r2SCAN+rVV10 predicts that a free-standing (210) film of 8 cation layers cut from antipolar orthorhombic (Pbca) Hf0.5Zr0.5O2 (indexed on a 10.0 × 5.2 × 5.1 Å cell, Hf and Zr in alternate planes, with 3 H2O taken up on each face per 73 Å² cell) (remark: not checked against measurements; sensitive to the arrangement of H) has an abs. face-to-face vacuum-level offset of 0.08 eV and a change in ionization potential relative to the bare film (from the bulk VBM, averaged over both surfaces) of 0.35 eV.